Simulation summary

Formula & Symmetry & Case & Functional & λ \\
\hline
LaCoBN & P4/nmm & spin-orbit: if heavy & linear response in r2SCAN & 0.24 \\